First-principles data

rhombohedral KNa2ScBr6 (R3, #146)
functional: DFT-HSE06
calculated band gap: 4.82 eV

Rb2MnBr4 (P21/m)
functional: DFT-HSE06
calculated band gap: 4.81 eV

trigonal RbFeMo2O8 (P-3m1, #164)
functional: DFT-HSE06
calculated band gap: 3.88 eV

trigonal BiUTiO6 (P-31c, #163)
functional: r²SCAN+U
calculated band gap: 1.99 eV

TlAcMn2O6 (Imm2)
functional: DFT-HSE06
calculated band gap: 0.00 eV

monoclinic CaGe2Br6 (C2/m, #12)
functional: DFT-HSE06
calculated band gap: 3.30 eV

LiCd2GaO4 (I-4)
functional: DFT-HSE06
calculated band gap: 2.54 eV

Cs2CaVCl6 (Fm-3m)
functional: DFT-HSE06
calculated band gap: 4.26 eV

orthorhombic Ti2GeO6 (Ibam, #72)
functional: DFT-HSE06
calculated band gap: 5.67 eV

orthorhombic CuHfSnS3 (Pmma, #51)
functional: DFT-HSE06
calculated band gap: 0.00 eV

monoclinic Rb2K3NpO6 (C2/m, #12)
functional: DFT-r2SCAN
calculated band gap: 1.59 eV

monoclinic Cu2NiF6 (C2/c, #15)
functional: DFT-HSE06
calculated band gap: 4.33 eV

cubic Ru2ZrIn (Fm-3m, #225)
functional: DFT-r2SCAN
calculated band gap: 0.00 eV

monoclinic Sr2B2O5 (P21/c, #14)
functional: DFT-HSE06
calculated band gap: 6.09 eV

C6H9Cl3N2O5Sn (P-1)
functional: DFT-HSE06
calculated band gap: 4.08 eV

orthorhombic ScAmSe3 (Cmcm, #63)
functional: DFT-HSE06
calculated band gap: 0.26 eV

triclinic KNaNp2Br8 (P-1, #2)
functional: DFT-HSE06
calculated band gap: 3.19 eV

orthorhombic V5O4(BO3)2 (P21212, #18)
functional: DFT-HSE06
calculated band gap: 1.69 eV

SrCuPuO5 (C2/c)
functional: DFT-HSE06
calculated band gap: 1.69 eV

Cr3Zn2N (P4132)
functional: DFT-r2SCAN
calculated band gap: 0.00 eV

rhombohedral Mn3W(PO4)6 (R3, #146)
functional: DFT-HSE06
calculated band gap: 3.22 eV

cubic MgCr2Se4 (Fd-3m, #227)
functional: DFT-HSE06
calculated band gap: 1.56 eV

orthorhombic NiPt (Cmcm, #63)
functional: DFT-r2SCAN
calculated band gap: 0.00 eV
experimental value: Pt0.5Ni0.5 (alloy, disordered fcc, Fm-3m): band gap = 0 eV (a metal, no gap)

monoclinic Rb2Pu3ZrO12 (Cm, #8)
functional: DFT-HSE06
calculated band gap: 1.98 eV